DFT results

rhombohedral BiGeSbTe4 [R3m]
functional: optB88-vdW
lowest zone-center optical phonon frequency (negative if imaginary): 32.67 cm-1

orthorhombic CoNiRuSi6 [Imm2]
functional: PET-OMat-S (machine-learned potential)
lowest zone-center optical phonon frequency (negative if imaginary): 116.7 cm-1